Calculated properties

According to DD-PBE0 on HSE06 geometries, Cl on O's site in monoclinic ZrO2 in P21/c (charge +2, spin 1/2, on the O site with 3 Zr at a mean 2.09 Å, about C1 symmetry, nucleus: Zr with 7 O at 2.05 to 2.31 Å, 2.15 Å from the atom with the most spin) (remark: this charge is never the stable one; the isotropic part is numerically unsure by about 3 MHz; the isotropic part lacks core polarization) has an isotropic ⁹¹Zr hyperfine coupling a of 10.1 MHz.